Formula	Space group	System	Theory	Remark	Lattice thermal conductivity κ$_{L}$ at 200 K [W/(m·K)]	Lattice thermal conductivity κ$_{L}$ at 400 K [W/(m·K)]	Lattice thermal conductivity κ$_{L}$ at 600 K [W/(m·K)]
α-aluminium oxide	R-3c	Al-site Bi, direction-averaged, q = +2, n$_{def}$ = 1e20 cm⁻³, carrier-phonon scattering not included	r2SCAN + T-matrix and Boltzmann transport	this method missed its lab check on dopants that give free carriers; the defect's scattering is probably a little low; may not be converged in the phonon mesh	36.5	19.2	13.6
3C-silicon carbide	F-43m	Si-site Li, charge state -1, 2 unpaired electrons, free-carrier scattering neglected, defect concentration 1 × 10²⁰ cm⁻³	PBEsol (partly with r2SCAN force constants) + T-matrix and Boltzmann transport	the same calculation in r2SCAN missed its lab check on dopants that give free carriers; the defect's scattering is probably a little low; leaves out scattering by the defect's spin or reorientation; may not be converged in the phonon mesh; rough, as its electronic state depends on the k-points; sensitive to a small gap between the defect's levels	318	170	120
β-silicon nitride	P6$_{3}$/m	Si-site Rh, direction-averaged, q = +1, n$_{def}$ = 1e20 cm⁻³, carrier-phonon scattering not included	HSE06 (partly with r2SCAN force constants) + T-matrix and Boltzmann transport	the same calculation in r2SCAN missed its lab check on dopants that give free carriers; the defect's scattering is probably a little low; may not be converged in the phonon mesh; this method makes the pure crystal's conductivity far too high	82.0	51.7	39.1